DFT results

## α-quartz SiO2 (P3221)
rSCAN results
ΔE relative to P1: -50.64 meV atom⁻¹